Pt3In (I4/mmm) was studied in r2SCAN+SOC, where its ΔHf equals -0.3 eV/atom.
Ca3Zn4 (Immm) was studied in GGA-PBEsol, where its ΔHf equals -0.2 eV/atom.
Ti2Mo3Si3 (Ibam) was studied in HSE (remark: doubtful: it includes the strain energy of another functional's geometry), where its ΔHf equals -0.6 eV/atom.
Ta2NbAl2 (P4/mbm) was studied in PET-MAD-S 1.6 (machine-learned potential), where its ΔHf equals -0.3 eV/atom.
TiMoN (P4/nmm) was studied in GGA-PBEsol, where its ΔHf equals -1.2 eV/atom.
RhPt2Al4 (R-3m) was studied in r²SCAN, where its ΔHf equals -1.1 eV/atom.
Within LAK, Sb2SeTe2 (P-1) (remark: doubtful: it includes the strain energy of another functional's geometry) is found to have a ΔHf of -0.1 eV/atom.
Within HSE, Sr2CuGe2 (C2/m) (remark: doubtful: it includes the strain energy of another functional's geometry) is found to have a ΔHf of -0.5 eV/atom.
Within MS1, an atomically thin sheet of WMo2O8 (P-3m1) (1-layer) (remark: doubtful: it includes the strain energy of another functional's geometry) is found to have a ΔHf of -1.9 eV/atom.
Pd2AgZn6 (P-62m) was studied in HSE (remark: doubtful: it includes the strain energy of another functional's geometry), where its ΔHf equals -0.3 eV/atom.
MgOsO4 (P2/c) was studied in GGA-PBEsol, where its ΔHf equals -1.6 eV/atom.
Cs3Rb2CuBiSb (R3m) was studied in r2SCAN+D3(BJ) (remark: doubtful: it includes the strain energy of another functional's geometry), where its ΔHf equals -0.5 eV/atom.